Simulation summary

With DFT-r2SCAN, we obtain for a sheet of VWS2Se2 a work function of 5.62 eV.

With mBJ, we obtain for hexagonal AuAlS2 [P63/mmc] a hole mass (harmonic mean over directions) of 1.681 m_e.

Calculations on Mg2SSe [P4/mmm] (+0.75% uniaxial strain along [110]) with HSE06@PBE yield a calculated smallest direct gap of 3.205 eV.

Calculations on monoclinic Nb3Te5Se [Cm] with DFT-PBE yield a density of states within about 0.2 eV of the Fermi level of 0.606 states/eV per atom.

With DFT-PBE, we obtain for trigonal ordered Mg0.5Zn0.5O [P3m1] (-1.6% uniaxial strain along [11-20]) a mean transverse strain of 0.556 %.

With DFT-PBE, we obtain for ScLaBiFeO6 [R3] (remark: doubtful: it includes the strain energy of another functional's geometry) an energy of formation of -2.27 eV per atom.

Calculations on monoclinic HfPtSe4 [C2/m] (-2% biaxial strain in the (100) plane) with rev-vdW-DF2 yield a calculated band gap of 0.00 eV.

Calculations on Zr3Ga2 [P4/mbm] (-0.75% biaxial strain in the (001) plane) with PET-OMAD-S (machine-learned potential) yield an energy relative to the unstrained cell of 1.093 meV/atom and a mean in-plane stress, positive in tension of -1.155 GPa.

With DFT-PBEsol, we obtain for orthorhombic Ni2AlAs [Pmc21] (+3% biaxial strain in the (100) plane) a lattice constant a of 3.436 Å, a lattice constant b of 5.735 Å, a lattice constant c of 5.409 Å, a density of 6.832 g/cm³, a mean distance to the nearest neighbour of 2.352 Å and a shortest distance from Al to its first shell of neighbours of 2.387 Å.

With PBE+U, we obtain for hexagonal Ba3VIr2O9 [P63/mmc] a volume of 13.6 Å³ per atom.

With DFT-PBEsol, we obtain for tetragonal Sr6GeN2S [P4/mmm] a bulk modulus of 48 GPa.

Calculations on trigonal LaYO3 [P-3m1] (+1% biaxial strain in the (10-10) plane, other dimensions held) with DFT-PBEsol yield a lowest optical phonon at the zone centre (negative if imaginary) of 66.47 cm⁻¹.

Calculations on trigonal Ta2Si3C5 [P3m1] with rev-vdW-DF2 yield a density of states within about 0.2 eV of the Fermi level of 0.210 states/eV per atom.

With DFT-PBEsol, we obtain for trigonal Ti3Ta3Al2C4 [P3m1] (+1% biaxial strain in the (10-10) plane, other dimensions held) a calculated band gap of 0.00 eV.

With DFT-PBEsol, we obtain for monoclinic Ru2PbSi [P21] an energy of formation of 0.06 eV per atom.

With DFT-r2SCAN, we obtain for TaNbC2 [P-6m2] a density of states within about 0.2 eV of the Fermi level of 0.408 states/eV per atom and a mean Fermi velocity of 6.501 10⁵ m/s.

With PET-OMat-S+D3(BJ) (machine-learned potential), we obtain for rhombohedral BiSbSe3 [R3m] (remark: without LO-TO splitting) a top optical phonon of 196 cm⁻¹.

Calculations on rock-salt InN with WC yield a shear modulus (Hill average) of 102.1 GPa, a Young's modulus (Hill average) of 256.4 GPa, an elastic constant C11 of 279.1 GPa, an elastic constant C12 of 122.1 GPa, an elastic constant C44 of 121.8 GPa and a Poisson's ratio (Hill average) of 0.255.

Calculations on monoclinic YLaTa2O8 [C2] with DFT-PBE yield a mean distance from the La site to its 8 nearest neighbours of 2.491 Å.

With DFT-PBEsol, we obtain for fluorite-type PtIn2 (at 2 GPa) a lattice constant a of 6.336 Å, a density of 11.09 g/cm³, a mean distance to the nearest neighbour of 2.744 Å, a shortest distance from In to its first shell of neighbours of 2.744 Å, a longest distance from In to its first shell of neighbours of 2.744 Å and a change in volume of -1.721 %. Measurements on PtIn2 (C1 (fluorite or antifluorite type), Fm-3m) at ambient pressure find a = 6.35 Å. Measurements on PtIn2 (damiaoite, Fm-3m) at ambient pressure find a density of 10.94 g/cm³ (given as specific gravity).

Calculations on orthorhombic PdNiAg2 [Pmmm] (-0.8% biaxial strain in the (010) plane) with DFT-PBEsol yield a largest spin moment on one atom of 0.406 μB, an energy relative to the unstrained cell of 0.896 meV/atom and a mean in-plane stress, positive in tension of -1.177 GPa.

With DFT-PBE, we obtain for a sheet of GeBi2Te4 (+1.6% uniaxial strain in its plane, at right angles to a shortest lattice vector, other dimensions held) an electron affinity of 4.36 eV.

Calculations on zinc-blende ZnO with B3LYP yield a calculated band gap of 2.65 eV. Experimentally, ZnO (F-43m) has a band gap of 3.27 eV (zinc blende).

Calculations on hexagonal ReNbTe4 [P-6m2] (at 4 GPa) with r2SCAN+rVV10 yield a density of states within about 0.2 eV of the Fermi level of 0.773 states/eV per atom.

Calculations on a two-dimensional (2D) nanosheet of CuCdAsBr (on the lattice of CuZnAsBr) with DFT-PBEsol yield a calculated band gap of 0.00 eV.

With DFT-PBE, we obtain for orthorhombic ordered Zr0.5Ti0.5Si2 [F222] (-1.6% biaxial strain in the (010) plane) a density of states within about 0.2 eV of the Fermi level of 0.350 states/eV per atom, an energy relative to the unstrained cell of 10.35 meV/atom and a mean in-plane stress, positive in tension of -6.913 GPa.

Calculations on tetragonal MgSnO2 [P4mm] with PBE+rVV10L yield a calculated smallest direct gap of 1.940 eV.

With HSE06@PBE, we obtain for rhombohedral Ca2SrP2O8 [R-3m] a calculated band gap of 7.49 eV.

With rev-vdW-DF2, we obtain for monoclinic CrVTe4 [P2/m] (+1.8% shear strain between [010] and [001]) a density of states within about 0.2 eV of the Fermi level of 0.739 states/eV per atom, a spin polarisation near the Fermi level of 67.80 %, a largest spin moment on one atom of 2.682 μB, an energy relative to the unstrained cell of 0.657 meV/atom and a shear stress of 0.447 GPa.

With DFT-PBEsol, we obtain for Sn3PtS7Se [R3m] (+0.5% uniaxial strain along [0001]) a lattice constant a of 7.378 Å, a lattice constant c of 17.62 Å, a density of 5.124 g/cm³, a mean distance to the nearest neighbour of 2.474 Å, a shortest distance from Pt to its first shell of neighbours of 2.385 Å and a longest distance from Pt to its first shell of neighbours of 2.389 Å.

Calculations on Na5InS4 [P21/m] (+1.5% biaxial strain in the (010) plane) with PBEsol+D3(BJ) yield a calculated band gap of 2.00 eV.

Calculations on hexagonal VBC [P-6m2] (-1.2% biaxial strain in the (11-20) plane) with DFT-r2SCAN yield a density of states within about 0.2 eV of the Fermi level of 0.563 states/eV per atom and a mean Fermi velocity of 4.699 10⁵ m/s.